1. MgPb6S7 (space group C2/m), (001) surface, 9.1 Å film: r2SCAN conduction band minimum below the vacuum level 3.2 eV
2. Fr2ScTlBr6 (francium scandium thallium bromide) (space group Fm-3m, cubic), Cl(Br) center, 1 in 24: HISS calculated maximum bandgap in the neighbourhood of the Fermi energy 5.009 eV, calculated E_gap (HOMO-LUMO) 5.009 eV
3. CoRh2Se2S2 (space group Imma): HSE03 (remark: doubtful: it includes the strain energy of another functional's geometry) energy relative to the composition-weighted average of CoRh2S4 and CoRh2Se4 in their Fd-3m forms 8.346 meV atom⁻¹
4. MnPtSe4 (space group P2/m): r2SCAN+rVV10 E_form -0.5 eV per atom
5. Cu3AsS4 (space group I-42m, tetragonal), Ag(As) center, 1 in 4: PBEsol near-Fermi-level density of states (DOS, window half-width ≈ 0.4 eV) 0.443 states/eV per atom
6. CaCrMoO6 (calcium chromium molybdenum oxide) (space group Cm, monoclinic): PBEsol+DMFT largest lasting magnetic moment of any d shell in the paramagnetic regime 1.866 μ_B, maximum short-time (τ = 0) d-shell moment 2.280 μ_B
7. W4SnS10 (tungsten tin sulfide) (space group Cm, monoclinic): PET-OMat-S+D3(BJ) (machine-learned potential) mean atomic volume 19 Å³/atom
8. MoCo3Al2 (space group P4/mmm), (101) surface, 7.9 Å film: BLYP work function 3.5 eV
9. Rb4Hg2O (space group C2/m), (010) surface, 6.3 Å film: r2SCAN+D3(BJ)-ATM surface energy 0.3 J m-2
10. InAl3PAs3 (space group P3m1), neutral As vacancy (site 2 of 3), 32-atom cell: HSE06 (remark: doubtful) net spin magnetic moment per cell 0.500 μ_B, largest atomic spin magnetic moment 0.040 μ_B
11. yttrium disilicide (YSi2) (space group P6/mmm, hexagonal), (10-11) face, 13.1 Å film: HISS work function 4.1 eV [expt.: YSi2 (phase not stated): work function = 3 eV]
12. Sn6Ge14As (space group Cm, monoclinic), close pair: vdW-DF-cx (remark: doubtful: it includes the strain energy of another functional's geometry) pair binding energy (negative = bound) 0.224 eV